Computed values

[r²SCAN+rVV10] hydroxylated (101) face of α-cristobalite SiO2 with 4.9 OH nm⁻² present as single silanols, band of the symmetric C-H stretch of CH3 bonded to Al (one mode per cell) at the reacting site after the step O-SiMe3* + AlMe2(OiPr) → O-AlMe(OiPr)* + SiMe4 (earlier: SiMe3(NMe2) binds at O-H and loses NMe2 as HNMe2), 1.6 nm² per periodic cell (remark: such values missed their lab check in r2SCAN+rVV10; the product may have lower forms): harmonic vibrational frequency = 3000 1/cm, anharmonic wavenumber ν̃_anh (Morse approximation) = 2872 1/cm, harmonic frequency of the deuterated isotopologue (D replacing H) = 2156 1/cm